{"compound": "beta-Si₃N₄", "space_group": "#176", "system": "iron at the silicon position, charge -2, spin 2, about Cs symmetry, nucleus: N with 2 Si at 1.65 Å and 1 Fe at 1.95 Å, 1.95 Å from the atom with the most spin", "method": "HSE", "PAW-sphere p spin population of the atom [electrons]": 0.028}
{"compound": "monoclinic HfO₂", "system": "interstitial carbon, charge +3, spin 1/2, about C1 symmetry, nucleus: O with 1 C at 1.39 Å and 3 Hf at 2.24 to 2.30 Å, 1.39 Å from the atom with the most spin", "method": "HSE", "remark": "this charge is never the stable one", "PAW-sphere p spin population of the atom [electrons]": 0.050}
{"compound": "wurtzite AlN", "space_group": "#186", "system": "chlorine at the nitrogen position, charge -1, spin 1/2, about Cs symmetry, nucleus: N with 4 Al at 1.87 to 1.92 Å, 3.65 Å from the atom with the most spin, mean of 2 alike", "method": "HSE", "PAW-sphere p spin population of the atom [electrons]": 0.013}
{"compound": "alpha-Al2O3", "space_group": "R-3c", "system": "Si on Al's site next to a vacancy of Al, charge +1, spin 3/2, about C3 symmetry, nucleus: O with 4 Al at 1.85 to 2.03 Å, 2.74 Å from the atom with the most spin, mean of 3 alike", "method": "HSE", "remark": "the ground state is unsure", "PAW-sphere p spin population of the atom [electrons]": 0.018}